Calculated properties

Al₂Se₅ in I4/m, #87, uniaxial strain ε = -2% along [100] by AM05 => volume 23.9 Å³ per atom
AgCu3 in Pmmm by EAM (force field) (remark: doubtful: it relaxed to a cell whose proportions differ from the given one's by over 8%) => volume 13.7 Å³ per atom